DFT results

With DFT (PBEsol), we obtain for the (1 1 0) tetragonal N12NbY5Zr6 surface (P4/mmm, tetragonal) a workfunction of 2.32 eV.
With r2SCAN meta-GGA, we obtain for trigonal Nb8Zr (P-31m, trigonal) a ρ_calc of 8.32 g/cm^3, an E_hull (compound itself excluded from the hull) of 37 meV/atom, a cohesive energy per atom of 6.31 eV per atom and a DOS at the Fermi level of 1.35 per eV per atom.
With r2SCAN meta-GGA, we obtain for orthorhombic Ba2O6PbTi (Amm2, orthorhombic) a shear modulus of 70 GPa and a Young's modulus E of 174 GPa.
Calculations on the (3 3 -1) monoclinic STe2Zn3 surface (Cc, monoclinic) with r2SCAN meta-GGA yield a surface energy γ of 0.36 J/m².
Calculations on Sn2AsS (R-3m) with DFT (PBEsol) yield a net spin moment of 0.00 μ_B/atom.
Calculations on orthorhombic As2CuLa3Te2 (Fdd2, orthorhombic) with HSE06 hybrid DFT yield a theoretical Eg (direct) of 0.92 eV.
Calculations on orthorhombic PtRb2Se2 (Immm, orthorhombic) with r²SCAN+rVV10 yield a net spin moment of 0.00 μ_B/atom.
With r2SCAN meta-GGA, we obtain for hexagonal DyGaZn (P63mc, hexagonal) a ρ(300 K) of 19.6 μΩ-cm.
Calculations on trigonal IrSb2Ta9 (P-3, trigonal) with r²SCAN+rVV10 yield an incompressibility of 219 GPa.
Calculations on orthorhombic Al3Te5 (Pmma, orthorhombic) with r²SCAN with the gap of HSE06, with independent particles yield an extinction coefficient k of the film at 248 nm of 1.92 and a thin-film refractive index (n) at λ = 248 nm of 2.81.
With r2SCAN meta-GGA, we obtain for ThMo6Se2S6 (R-3) an incompressibility of 100 GPa.
Calculations on KFeO2 (Pna21) with r²SCAN+U yield a frequency of the lowest Γ-point optical mode of 64 cm⁻¹.
With HSEsol, we obtain for SrAs2Te8Se2 (C2221) a theoretical band gap Eg of 0.86 eV.
With r²SCAN+rVV10, we obtain for cubic CTa a mean interband contribution to Im ε between 800 and 2500 nm of 12.0, a ⟨σ_abs⟩/V over the 700–1350 nm band for a small sphere in H₂O of 3.3 μm² per μm³ and a ⟨σ_abs⟩/V over the 400–700 nm band for a small sphere in H₂O of 29.7 μm² per μm³.
Calculations on tetragonal Ca4MgS5 (I4/mmm, tetragonal) with r²SCANh yield a theoretical band gap Eg of 3.39 eV.
Calculations on HgCdBr4 (R-3m) (wavelength: 355, thickness: 2000, diameter: 50, bias: 3, gap: HSE06, bands: semilocal, hole mobility: 2.1) with HSE06, with r²SCAN's spin-orbit correction (remark: with an input set by hand) yield a theoretical absorber energy bandgap (Eg) in the photodiode of 2.93 eV.
Calculations on tetragonal Ga4GeHg2P8Si (P-42m, tetragonal) with HSE06 hybrid DFT yield a κ_lat (a axis, 300 K, HSE06 BTE) of 14.77 W/(m K), a bb component of the lattice thermal conductivity tensor at room temperature (BTE with HSE06 force constants) of 14.77 W/(m K), a lattice thermal conductivity along the c axis at room temperature (BTE, HSE06) of 11.41 W/(m K), a cutoff MFP giving half of the total lattice thermal conductivity at room temperature by the BTE with the HSE06 hybrid functional of 379.8 nm, an average isotopically pure lattice thermal conductivity at room temperature (BTE, HSE06) of 14.05 W/(m K) and a relative contribution of four-phonon processes to the scattering of heat-carrying modes at room temperature, from the Boltzmann transport equation with HSE06 of 11.2 %.
With DFT (PBEsol), we obtain for the (31-1) surface of ZrTi3N3 (Cm) a surface energy γ of 1.73 J/m².
With r2SCAN meta-GGA, we obtain for the (0 0 1) tetragonal BrFPb surface (P4/nmm, tetragonal) an ionization potential of 7.44 eV.
Calculations on tetragonal Be2GeN4Si (I-4, tetragonal) (temperature: 300, bands: hse06, carriers: holes, doping: 19) with r²SCAN's bands fitted to HSE06's (with spin-orbit coupling) yield a band-gap energy of the bands employed, from HSE06 with spin-orbit coupling (SOC) of 4.70 eV.
Calculations on orthorhombic GeIn3O6 (Cmc21, orthorhombic) with r2SCAN meta-GGA yield a ρ_calc of 6.58 g/cm^3, an E_hull (compound itself excluded from the hull) of 131 meV/atom, a cohesive energy per atom of 4.48 eV per atom and a DOS at the Fermi level of 0.10 per eV per atom.
Calculations on tetragonal AlLiSn3 (P-4m2, tetragonal) with r²SCAN+rVV10 yield an incompressibility of 46 GPa.
With Boltzmann equation in r²SCAN+rVV10, we obtain for rhombohedral Cu6HfITaTe7 (R3m, rhombohedral) (temperature: 300) a lattice thermal conductivity (κxx + κyy + κzz)/3 at room temperature (r2SCAN, BTE) of 1.52 W/(m K), a κ_lat along the lowest-conductivity axis (T = 300 K, BTE, r²SCAN) of 1.36 W/(m K), a lattice thermal conductivity anisotropy ratio κ_max/κ_min at room temperature (BTE, r2SCAN) of 1.37, a r2SCAN Boltzmann-equation mean phonon linewidth relative to frequency at room temperature of 3.61 % and a fractional contribution of intermode tunnelling to κph at room temperature from the phonon Boltzmann equation in r2SCAN of 5.82 %.
With an optimally tuned hybrid with spin-orbit coupling, we obtain for monoclinic C4CdN8Zn3 (C2, monoclinic) a theoretical band gap Eg of 5.55 eV.